Compound, Symmetry, Case, Functional, Remark, Result
bare m-HfO2(001) surface, -, "C atom (bonded to O, and to O and Hf of the surface) of intact adsorbed CO, areal coverage of 0.95 per square nanometer", PBEsol ΔSCF on r²SCAN+rVV10 geometries, "its lab check passed, but had no case like this; the surface is metastable, as it has a lower form; a bond of the surface opens; less sure, as electrons probably drifted into a level that the hole pulls down", "E_B(C 1s) (adsorbate-free surface E_vac = 0, calibrated to one experimental line) 293.12 eV"
p(2×2) asymmetric-dimer reconstruction of clean Si(100), -, "C atom (bonded to 3 H and C; one of 2 alike) of intact adsorbed iPrOH, areal coverage of 0.85 per square nanometer", r²SCAN ΔSCF on r²SCAN+rVV10 geometries, not checked against measurements, "C 1s XPS binding-energy shift relative to C bonded to 3 H and C in gaseous propan-2-ol, mean over 2 such atoms -0.11 eV; initial-state part of the C 1s shift (relative to C bonded to 3 H and C in gaseous iPrOH, a mean over 2 such atoms) 1.54 eV; final-state (screening) part of the C 1s shift (relative to C bonded to 3 H and C in gaseous iPrOH, a mean over 2 such atoms) -1.65 eV"
tetragonal ZrSiO4, "I41/amd, #141", Ta substituting for Si (Ta_Si), HSE06, this method missed its lab check on levels, 300 K emission peak width (FWHM) for capture of a VBM hole by the 0 charge state 0.74 eV
Ru(EtCp)2 adsorbed on Al/Ru-terminated RuAl(110), -, -, rev-vdW-DF2, -, smallest bond length between C of the adsorbate and Ru of the surface 2.38 Å; smallest bond length between H of the adsorbate and Ru of the surface 1.96 Å; longest carbon-carbon bond length in the adsorbate 1.53 Å; longest intra-adsorbate Ru-C bond length 2.22 Å; C–H bond distance in the adsorbate 1.14 Å
amorphous In-Zn oxide (In:Zn = 1:2), -, "84 O atoms, defect-free, quenched sample 6", r²SCAN with semicore states, such values missed their lab check; a learned potential made the glass, ¹⁷O C_Q magnitude averaged over all sites 2.65 MHz; mean absolute ¹⁷O quadrupolar coupling constant C_Q over the 10 sites coordinated by 3 metal atoms 4.15 MHz; mean absolute ¹⁷O quadrupolar coupling constant C_Q over the 73 sites coordinated by 4 metal atoms 2.46 MHz
amorphous La2Si2O7 network, -, "reaction Si-O + H2 → Si-H + H-O of one molecule with one Si-O bond, at one 1.64 Å bond selected for low product energy, attacked Si coordinated by 4 O, leaving O by 1 Si and 2 La, its other bonds at 96° and 108° to the breaking bond", r²SCAN on r²SCAN+rVV10 geometries, "barely checked against measurements; a learned potential made the glass; other bonds change too; probably about 0.2 eV too low, to judge by coupled cluster on molecules; the search is unsure in glasses with a metal; the highest of 3 saddles; includes the molecule's move from another atom, where it may react more easily; a higher saddle may lie on the way", E_act with respect to the molecule's most favorable state next to the bond 1.24 eV
"cleavage of the Si-C bond of SiF3-C2H5 by water in aqueous solution, with SiF3-C2H5 as a cluster model of a low-k film as made or after a plasma", -, "associative route in pure H₂O, 3 explicit waters in addition to the reactants", DLPNO-CCSD(T)/CBS//B3LYP-D4 plus ωB97M-V/SMD solvation, this method missed its lab check, "effective activation Gibbs energy at 25 °C (maximum rise above the lowest preceding minimum, reactants included) 161.7 kJ mol⁻¹; base-10 logarithm of the per-bond Eyring rate (s⁻¹) in neat water at 25 °C -15.5"
amorphous Ga-Zn-O with Ga:Zn = 5:1, -, "Ga atom (bonded to 5 O; 3.84 Å from the defect) at an O vacancy holding one H (charge +1; as H on metal; the missing O was bonded to 2 Ga and 1 Zn; nearest metals Ga at 1.6 Å, Zn at 2.3 Å, Ga at 2.8 Å, Ga at 2.8 Å and Ga at 3.2 Å)", HSE06 on r²SCAN geometries, such values missed their lab check; a learned potential made the glass, ⁷¹Ga quadrupole coupling constant (C_Q) -11.6 MHz
SiO2/4H-SiC(1-100), -, added C atom (bonded to 3 C at 1.55 to 1.57 Å; 2.3 Å into the 4H-SiC from the interface) at C on Si's site (charge -1; spin moment 1 μB; 2.3 Å into the 4H-SiC from the interface) in a stack, HSE06, one small model of the interface, ground-state IAO charge of C -0.01 e
"amorphous mixed oxide of indium, gallium and zinc in the atomic proportions 3:1:1", -, "Zn atom (neighbours O at 1.89, 1.95 and 1.99 Å; H at 1.76 Å; nearest metal Zn at 2.77 Å; 1.76 Å from the defect) at an O vacancy with one H 3.6 Å away (charge -1; as H on metal; the missing O was bonded to 2 In and 1 Zn; the metals nearest to the vacant site are In at 1.6 Å, In at 2.1 Å, In at 2.2 Å, Zn at 2.6 Å and Zn at 3.1 Å)", r2SCAN, "such values missed their lab check; a learned potential made the glass; it may ionize in a larger cell; metals trap two of the electrons, and in HSE06 such forms are almost never as stable as charge +1", ⁶⁷Zn NMR quadrupolar coupling parameter C_Q -24.2 MHz; quadrupolar asymmetry 0.85
wurtzite AlN, -, "interstitial Co atom (Co_i), defect charge +1, spin magnetic moment 2 μ_B", r2SCAN, -, interatomic distance r between Co and its 4th–6th closest Al atoms 2.44 Å; bond-stretching force constant k between Co and its 4th through 6th closest Al atoms 3.6 eV/Å²
a free-standing (001) film of 6 cation layers cut from monoclinic (P21/c) Hf0.5Zr0.5O2, -, "Hf and Zr in alternate planes, 2×1 cell, bare, doped with 2 N for O and 1 O vacancy per 53 Å² cell, dopants in the second cation layer at the face with the lower vacuum level before doping", one-shot HSE06 on r²SCAN+rVV10 orbitals and geometries, not checked against measurements, nitrogen doping energy ΔE for film + NH3 → doped film + H2O 2.961 eV per N
pre-reaction complex of the gas-phase protolysis IrF6 + CH3SH → Ir(CH3S)F5 + HF, -, quartet PES, ωB97X-D3(BJ), -, entropy change from the isolated reactants at 298 K and 1 bar -124.8 J/(mol K); bond length d_F–S of the additional bond between the two reacting species 2.35 Å; Mayer bond order for the additional inter-reactant F-S bond 0.20; overall charge on the first reactant's atoms by Hirshfeld (stockholder) partitioning -0.55 e; summed atomic spin populations Σρ_spin of the reactant 1 fragment 2.14
the reaction CH3CH2NH2* → CH2CH2NH2* + H* on Co/Si-terminated CoSi2(110), -, -, RPBE//rev-vdW-DF2, -, energy barrier for the surface reaction from the adsorbed initial state 1.22 eV; transition-state energy referenced to the vapour-phase reactant 0.66 eV
α-Al2O3(0001) bearing 15.3 bridging OH per nm² (hydroxylated), -, "reaction O-H* + Nb(OEt)5 → O-Nb(OEt)4* + EtOH (first ligand exchange), 1.37 nm² supercell", transition-state theory on r²SCAN+rVV10, this method missed its lab check on barriers; the products lie above the transition state, "log10 k for the surface reaction of the adsorbed reactant (k in s⁻¹, 100 °C) 6.7; log10 k for the surface reaction of the adsorbed reactant (k in s⁻¹, 200 °C) 8.0; log10 k for the surface reaction of the adsorbed reactant (k in s⁻¹, 300 °C) 8.8; log10 k for the surface reaction of the adsorbed reactant (k in s⁻¹, 400 °C) 9.4"
the reaction HCHO* → HCO* + H* on Ir(111) precovered with 7.8 CO per nm², -, 1.03 nm² cell, harmonic transition-state theory on rev-vdW-DF2, "this method missed its lab check on clean surfaces' barriers; the layer rearranges into a higher form than its reference, and a lower one may exist; the saddle is mainly another motion than the bond's breaking", "log10(k_f/s⁻¹) at 200 °C 11.3; log10(k_f/s⁻¹) at 300 °C 11.5; log10(k_f/s⁻¹) at 400 °C 11.7; log₁₀(k_−1/s⁻¹), reverse step, per site with θ = 1 for each reacting adsorbate, T = 300 °C 6.0"
"Ge(111), with one H on each top Ge atom", -, "etch step (*Ge)GeH2Cl + HF(g) + H2O(g) → *GeH + GeH2ClF(g) + H2O(g) (HF breaking the last Ge-Ge back bond, with H2O as the proton's relay), 1.25 nm² cell", rev-vdW-DF2//r²SCAN+rVV10, r2SCAN+rVV10 missed its lab check on barriers; a barrierless path may exist, activation energy from the adsorbed state 1.44 eV; TS energy relative to isolated reactants 0.66 eV; reverse activation energy relative to the adsorbed products 1.00 eV
clean TiN(100) after replacing N with 3 Cl at 2.8 nm⁻², -, "recoil ejection of TiCl from the surface, kick along the outward surface normal applied to TiCl as a unit, bridging ligands included, 1 Ti-N, 3 Ti-Cl and 1 Cl-Ti surface bonds, Ti 0.48 Å beneath the topmost atom, 0.71 nm² supercell, T = 0 K", r²SCAN+rVV10 on r²SCAN geometries, not checked against measurements, rigid separation energy of neutral TiCl from the surface (no atoms relaxed) 8.19 eV
polar orthorhombic (Pca21) Hf0.5Zr0.5O2 with S on 1.56% of the anion sites, -, "stress-free, one quasi-random Hf16Zr16O63S cell, uniform polarization reversal with oxygen crossing the cation planes, through Pbcm", PBEsol, the same calculation in r2SCAN+rVV10 missed its lab check; real films switch at far lower fields, "forward-switching intrinsic E_c, from the steepest gradient of the energy–polarization path 14.8 MV/cm; intrinsic coercive field for backward switching, from the steepest slope of the energy path 14.7 MV/cm"
vapor-phase oxidative addition (OA) step IrH(PF3)3 + NH3 → IrH2(NH2)(PF3)3, -, -, PBE0-D3(BJ)//ωB97X-D3(BJ), "the same calculation in ωB97M-V missed its lab check on transition metals' reaction enthalpies; a species has a lower, rearranged form; strong spin-orbit coupling is left out; the path may end in a higher isomer of the product; a species is a high-lying triplet, not what would really form", Δ_rH(298 K) 219.6 kJ mol⁻¹
beta-Ga2O3, C2/m, "Ca on Ga's site next to Sn on Ga's site, charge +1, spin 1/2, on the Ga site with 6 O at a mean 2.00 Å and the Ga site with 6 O at a mean 2.00 Å, about C1 symmetry, nucleus: Ga with 6 O at 1.93 to 2.06 Å, 2.06 Å from the atom with the most spin", DD-PBE0 on HSE06 geometries, -, ⁶⁹Ga nuclear quadrupole coupling eQV_zz/h 14.8 MHz; N↑ − N↓ in the atom's Voronoi cell -0.005 electrons
an extra Br atom in amorphous Ti35Si22N43, -, "in one cell, at the most stable site, with nearby atoms Ti 2.52, Ti 2.63, Ti 2.69, Ti 2.71 Å away, without zero-point energy", PBEsol on rescaled r²SCAN geometries, "not checked against measurements; a site's energy may be too low, if the glass itself settled; a most stable site has a host atom moved to another place, and a lower one may have been missed; a learned potential made the glass", dissolution energy per atom from gaseous Br2 at the most stable site -0.60 eV
monoclinic ZrO2, -, "Ga-N pair (Ga_Zr–N_O), charge -1, spin 1/2, on the O site with 3 Zr at a mean 2.09 Å, about C1 symmetry, nucleus: O with 3 Zr at 2.05 to 2.17 Å, 2.8 Å from the atom with the most spin", HSE06, this charge is never the stable one, ¹⁷O A_iso -11.6 MHz; ¹⁷O anisotropic HFCC A_aniso (A∥ = A_iso + 2A_aniso) -5.43 MHz; ¹⁷O quadrupolar coupling constant C_Q 0.78 MHz; η_EFG 0.81; N↑ − N↓ in the atom's Voronoi cell 0.032 electrons; local s-channel spin population (PAW-sphere projection) 0.002 electrons
exit-channel complex of the gas-phase NbCl5 + GeH3 → NbCl4 + GeH3Cl abstraction, -, doublet spin state, PW6B95-D3(BJ)//ωB97X-D3(BJ), not checked against measurements, relative enthalpy at 298 K (vs. separated reactants) -156.1 kJ mol⁻¹